Compound, Space group, Case, Functional, Remark, Result
2H-Si, -, "biaxial ε∥ = -2.25%, (0001) plane", PBEsol, -, "energy relative to the unstrained cell 14.96 meV/atom; mean in-plane stress, positive in tension -5.419 GPa"
Sn2GeSiO6, R3, -, HSE06@PBE, -, theoretical smallest direct gap 3.951 eV
Pd₃PbTe₄, #47, -, PBEsol, -, density of states within about 0.2 eV of the Fermi level 0.344 states/eV per atom
Si₂N₂O, #36, "biaxial ε∥ = +1.5%, (010) plane", PET-OMat-S+D3(BJ) (machine-learned potential), -, "energy relative to the unstrained cell 5.126 meV/atom; mean in-plane stress, positive in tension 4.705 GPa"
TiBaCs₂S₄, #164, -, RPBE, -, net magnetic moment 0.08 μB per atom
Bi₂SbAsSe₃Te₃, -, 2D form, PBEsol, doubtful, ionization potential 5.47 eV
HfNbSi2C4, P3m1, +0.75% uniaxial strain along [0001], PBEsol, -, "density of states within about 0.4 eV of the Fermi level 0.267 states/eV per atom; energy relative to the unstrained cell 0.404 meV/atom; uniaxial stress, positive in tension 1.767 GPa"
ordered In₀.₂₅Ga₀.₅Sc₀.₂₅N, #111, uniaxial [100] strain of -1%, MACE-MPA-0 (machine-learned potential), -, volume 13.4 Å³ per atom